Simulation summary

monoclinic potassium thallium aluminum fluoride K<sub>2</sub>Tl<sub>2</sub>Al<sub>3</sub>F<sub>13</sub> [P2<sub>1</sub>/m] by r2SCAN+rVV10 → crystallographic density D<sub>x</sub> 4.59 g/cm^3, decomposition energy (negative if stable) 21 meV/atom, cohesion energy 4.85 eV/atom
Cs2Co2Sn3O10 [C2/m] by r2SCAN → shear modulus μ 63 GPa, modulus of elasticity in tension 162 GPa
FeNi2Pt [P4/mmm], transition: Curie by PBE linear response, Monte Carlo → T<sub>C</sub> from linear-response J<sub>ij</sub> 521 K
hexagonal manganese cobalt nickel germanide Mn<sub>2</sub>CoNiGe<sub>2</sub> [P-6m2] by r2SCAN → volume 12.8 Å3/atom
monoclinic manganese chloride MnCl<sub>4</sub> [P2/c] by r2SCAN+rVV10 → heat of formation -1.17 eV/atom
NbMo3O8 [P1] by r2SCAN (remark: the magnetic order is undecided) → net magnetic moment μ 0.06 μ_B/atom
Zn3CoO4 [P3m1] by r2SCAN → heat of formation -1.50 eV/atom
orthorhombic cesium vanadium arsenide Cs<sub>2</sub>VAs<sub>2</sub> [Ibam] by HSE06 → calculated band gap 0.86 eV
Rb2LiInF6 [Fm-3m] by HSE06 → heat of formation -2.86 eV/atom
Na3CaMnO5 [P1] by r2SCAN → heat of formation -2.01 eV/atom
monoclinic barium cobalt oxide BaCo<sub>2</sub>O<sub>4</sub> [C2/m] by r2SCAN+U → crystallographic density D<sub>x</sub> 4.94 g/cm^3
tetragonal Gd-Yb-Al compound GdYbAl<sub>6</sub> [I4mm] by r2SCAN → net magnetic moment μ 0.00 μ_B/atom
monoclinic sodium lithium cobalt sulfide NaLiCoS<sub>2</sub> [P2<sub>1</sub>/c] by r2SCAN → calculated E<sub>g</sub> (direct) 1.39 eV
NaLiSO4 [I-4] by HSE06 → calculated E<sub>g</sub> (direct) 7.79 eV, crystallographic density D<sub>x</sub> 2.38 g/cm^3, decomposition energy (negative if stable) 22 meV/atom [experiment: NaLiSO4 (hexagonal, P31c): density = 2.54 g/cm³]
rhombohedral Gd-V-Sn compound GdV<sub>6</sub>Sn<sub>4</sub> [R-3m] by r2SCAN → heat of formation -0.25 eV/atom
Li2NbSe2Br [P63/mmc] by HSE06+D3 → heat of formation -1.43 eV/atom
Li2TiF6 [Fddd] by r2SCAN → calculated E<sub>g</sub> (direct) 5.37 eV
monoclinic (Cl<sub>3</sub>)(AsF<sub>6</sub>) [P2/c] by r2SCAN+D4 → crystallographic density D<sub>x</sub> 2.90 g/cm^3, decomposition energy (negative if stable) 15 meV/atom
orthorhombic BiIrOS<sub>2</sub> [Pnma] by r2SCAN+D4 → volume 17.5 Å3/atom
tetragonal Gd-Ga-Al compound GdGaAl<sub>3</sub> [I4mm] by r2SCAN → crystallographic density D<sub>x</sub> 5.25 g/cm^3, decomposition energy (negative if stable) 40 meV/atom, cohesion energy 3.89 eV/atom, density of states at the Fermi energy 0.43 per eV per atom
orthorhombic rubidium silver gold telluride RbAgAu<sub>2</sub>Te<sub>2</sub> [Cmme] by r2SCAN+rVV10 → heat of formation -0.38 eV/atom
monoclinic potassium sodium oxide K<sub>4</sub>Na<sub>2</sub>O<sub>3</sub> [C2/m] by HSE06 → calculated band gap 2.80 eV
monoclinic NaTl<sub>4</sub>O<sub>2</sub>Br [C2/c] by r2SCAN+rVV10 → crystallographic density D<sub>x</sub> 8.03 g/cm^3, decomposition energy (negative if stable) 72 meV/atom, cohesion energy 3.10 eV/atom
cubic Laves phase SrPd2 [Fd-3m] by PBE → calculated band gap 0.00 eV
trigonal lithium chromium selenide LiCrSe<sub>2</sub> [P-3m1] by r2SCAN → current spin polarization P (maximized over direction) 0.0 %, maximum altermagnetic spin splitting 0.00 eV, average AM spin splitting 0.000 eV
monoclinic gallium aluminum oxide Ga<sub>2</sub>Al<sub>4</sub>O<sub>9</sub> [C2/m] by r2SCAN → heat of formation -2.89 eV/atom
hexagonal Ti-Al compound Ti<sub>2</sub>Al [P-6m2] by r2SCAN → net magnetic moment μ 0.28 μ_B/atom
trigonal actinium carbide AcC<sub>9</sub> [P-3m1] by r2SCAN+rVV10 → net magnetic moment μ 0.00 μ_B/atom
monoclinic sodium lithium aluminum telluride NaLiAl<sub>2</sub>Te<sub>4</sub> [Pc] by HSE06 → net magnetic moment μ 0.00 μ_B/atom
hexagonal niobium iron boride NbFe<sub>3</sub>B<sub>2</sub> [P6/mmm] by PBE → largest local moment 0.35 μB, saturation magnetization 0.18 T, Fermi-level spin polarization magnitude 48 %, ferromagnetic stabilization energy relative to the lowest competing magnetic order 9 meV per magnetic atom
trigonal lithium yttrium copper selenide LiY<sub>2</sub>CuSe<sub>4</sub> [P3m1] by r2SCAN → heat of formation -1.68 eV/atom
CsPbBiBr6 [P21], gap: HSE06, wavelength: 589, thickness: 500 by r2SCAN+rVV10 with independent particles and HSE06's gap → electronic contribution to the relative permittivity at the independent-particle level 4.59